C6H9AsO6 (No. 161) / r²SCAN+rVV10 / average QTAIM charge of C 0.77 e / average QTAIM charge of H 0.10 e / average QTAIM charge of As 1.81 e / average QTAIM charge of O -1.21 e
YRh3Ge2 (No. 191) / r2SCAN meta-GGA / density of electronic states at εF 0.25 per eV per atom
Sr2Cu(BO3)2 (No. 12) / r²SCAN shifted to the HSE06 gap / real part of the refractive index at 589 nm with the electric field 15° off the a axis 1.72 / principal index of refraction at λ = 589 nm with vibration direction 41° from c 1.74 / RI at 589 nm (along b) 1.94
LiZr5P6 (C2/m) / r2SCAN meta-GGA / Vzz(Li) 0.00 ×10²¹ V/m²